Computed values

[dielectric-dependent r2SCAN hybrid on r2SCAN geometries] BAs (boron arsenide) [F-43m], Fe_B at the B core of the 90° Shockley partial dislocation, Burgers vector 1/6⟨112⟩, line along ⟨110⟩, glide plane (111), core structure: glide set, with the double-period reconstruction, one defect per 13.5 Å of line (remark: the same calculation in r2SCAN missed its lab check in Si): segregation energy from the bulk (charge state -1) to the dislocation core (charge state 0), Fermi level at mid-gap, sign chosen so that positive means attraction = 1.28 eV
[DFT-HSE06] cubic Y2O3 [Ia-3], Bi on Y's site, on the Y site with 6 O neighbours at a mean 2.28 Å, net spin 0 μB at charge +2 and 1 μB at charge +1 (remark: one charge is never the lowest (negative U); such values missed their lab check): photoluminescence linewidth at 0 K for recombination of a conduction-band electron with the defect in charge state +2 = 0.69 eV